Simulation summary

1. MoNb (Pm3̄m), -1% [110] uniaxial strain: PBEsol lowest optical phonon frequency at Γ (imaginary shown as negative) 256.5 1/cm